Simulation summary

Formula & Case & Method & Remark & Result \\
\hline
NiAl grown by thermal ALD on Al-terminated NiAl(100) with the pulse sequence NiCp(NO) → Al(C$_{2}$H$_{5}$)$_{3}$ & doses: 10 Pa for 2 s then 100 Pa for 10 s, with 5 s purges & a mean-field microkinetic model on optB88-vdW//rev-vdW-DF2 (worse than guessing on published processes) & this model missed its lab check; growth from the precursor alone may be false; the precursor already loosens a ligand as it lands; the model has no sink for the precursor's carbon, so any that stays limits growth; saturation is unsure, as dense layers rebuild the surface; no growth of NiAl, with solid C favoured; that may be false, as this functional puts deposition too far uphill; the co-reactant alone keeps depositing its own metal & net per-cycle Al growth at 200 °C 0.00 atoms/nm²; net per-cycle Ni growth at 200 °C 0.00 atoms/nm²; net per-cycle Al growth at 300 °C 0.00 atoms/nm²; net per-cycle Ni growth at 300 °C 0.00 atoms/nm²; net per-cycle Al growth at 400 °C 0.0061 atoms/nm²; net per-cycle Ni growth at 400 °C 0.010 atoms/nm² \\
thermal ALD of RuAl on Al/Ru-terminated RuAl(110) from RuCp2, then Al(C2H5)3 & doses: 10 Pa for 2 s then 100 Pa for 10 s, with 5 s purges & a mean-field microkinetic model on r2SCAN+rVV10//rev-vdW-DF2 (worse than guessing on published processes) & this model missed its lab check; the model has no sink for the precursor's carbon, so any that stays limits growth; the slab's lower magnetic state isn't used; no growth of RuAl, with solid C favoured; that may be false, as this functional puts deposition too far uphill & net per-cycle Al growth at 400 °C 0.00 atoms/nm²; net per-cycle Ru growth at 400 °C 0.00 atoms/nm² \\
thermal ALD of IrAl on Al/Ir-terminated IrAl(110) from IrF6, then Al(CH3CH(CH2)CH3)3 & doses: 10 Pa for 2 s then 100 Pa for 10 s, with 5 s purges & a mean-field microkinetic model on rev-vdW-DF2 (worse than guessing on published processes) & this model missed its lab check; saturation is unsure, as dense layers rebuild the surface; by-products leave only because the model's crowding weakens their binding; growth, off the film's composition, with solid C favoured; the amount may depend on the film's assumed reach; the co-reactant alone keeps depositing its own metal; the outcome rests on a by-product's vapour pressure, which is very unsure; the cycles swing, perhaps falsely, and their mean is taken & net per-cycle Al growth at 400 °C 5.7 atoms/nm²; net per-cycle Ir growth at 400 °C 0.47 atoms/nm² \\
thermal ALD of CuAl on Al/Cu-terminated η2-CuAl(001) (axes b < c < a) from Cu(dmap)2, then AlH3(N(CH3)3) & doses: 10 Pa for 2 s then 100 Pa for 10 s, with 5 s purges, dmap: 1-dimethylamino-2-propoxide & a mean-field microkinetic model on rev-vdW-DF2 (worse than guessing on published processes) & this model missed its lab check; growth from the precursor alone may be false; the precursor already loosens a ligand as it lands; the model has no sink for the precursor's carbon, so any that stays limits growth; saturation is unsure, as dense layers rebuild the surface; by-products leave only because the model's crowding weakens their binding; unlimited, CVD-like growth from an endless supply of gas, off the film's composition, with solid Al2O3 favoured; the co-reactant alone keeps depositing its own metal & net per-cycle Al growth at 200 °C 250000 atoms/nm²; net per-cycle Cu growth at 200 °C 2.4 atoms/nm² \\
thermal Al$_{3}$Ta ALD with the TaBr$_{5}$–Al(N(CH$_{3}$)$_{2}$)3–H$_{2}$ pulse sequence on the Al-terminated Al$_{3}$Ta(110) starting surface & doses: 10 Pa for 2 s then 100 Pa for 10 s then 100 Pa for 10 s, with 5 s purges & a mean-field microkinetic model on r2SCAN+rVV10//rev-vdW-DF2 (worse than guessing on published processes) & this model missed its lab check; saturation is unsure, as dense layers rebuild the surface; no growth of Al3Ta, with solid TaC favoured; that may be false, as this functional puts deposition too far uphill & net per-cycle Al growth at 200 °C 0.00 atoms/nm²; net per-cycle Ta growth at 200 °C 0.00 atoms/nm² \\
thermal ALD of TiAl on Al-terminated γ-TiAl(110) from Ti(N(CH3)2)2Cl2, then AlH3(N(CH3)3) & doses: 10 Pa for 2 s then 100 Pa for 10 s, with 5 s purges & a mean-field microkinetic model on r2SCAN+rVV10//rev-vdW-DF2 (worse than guessing on published processes) & this model missed its lab check; growth from the precursor alone may be false; the model has no sink for the precursor's carbon, so any that stays limits growth; some by-products' volatility is assumed; saturation is unsure, as dense layers rebuild the surface; the slab's lower magnetic state isn't used; no growth of TiAl, with solid AlN favoured; that may be false, as this functional puts deposition too far uphill; the co-reactant alone keeps depositing its own metal; not yet steady; a gap in growth may be false, as a full layer can jam in the model & net per-cycle Al growth at 300 °C 0.24 atoms/nm²; net per-cycle Ti growth at 300 °C 0.081 atoms/nm² \\